Simulation summary

AgAuCuIn in P4/mmm, No. 123, (1,1) superlattice / GGA-PBEsol / V/N: 16.5 Å3/atom
GaInP2 in Pca21, No. 29, (2,2) superlattice / MACE-MPA-0 (machine-learned potential) / V/N: 23.7 Å3/atom